DFT results

With HSE, we obtain for O-site N neighboring an interstitial H atom in monoclinic ZrO2 (charge +1, spin 1/2, on the O site with 3 Zr at a mean 2.09 Å, about C1 symmetry, nucleus: Zr with 6 O at 2.05 to 2.23 Å and 1 N at 2.37 Å, 2.37 Å from the atom with the most spin) (remark: this charge is never the stable one) a ⁹¹Zr quadrupole coupling constant CQ of -37.8 MHz, an electric field gradient asymmetry parameter of 0.75, an atomic spin population (Voronoi partitioning) of 0.008 electrons, a PAW-sphere p spin population of the atom of 0.002 electrons, a d-orbital spin population in the atom's PAW sphere of 0.001 electrons and a f-orbital spin population in the atom's PAW sphere of 0.001 electrons.
With DD-PBE0 on HSE06 geometries, we obtain for O-site N in HfZrO4 (Pc, #7) (polar orthorhombic phase, Hf and Zr in alternate (001) planes, charge 0, spin 1/2, on the O site with 2 Hf and 1 Zr at a mean 2.11 Å, about C1 symmetry, nucleus: Zr with 6 O at 2.04 to 2.29 Å and 1 N at 2.20 Å, 2.2 Å from the atom with the most spin) (remark: this charge is never the stable one) a ⁹¹Zr quadrupole coupling constant CQ of 15.5 MHz and an atomic spin population (Voronoi partitioning) of -0.006 electrons.